DFT results

formula  symmetry  method  conduction-band effective mass at 5° from the a axis [m₀]  electron effective mass at 8° from the c axis [m₀]  electron effective mass m* along a direction tilted 8° from the reciprocal axis b* [m₀]
C14H12O4  P-1, No. 2  r2SCAN+rVV10  1.5  8.7  17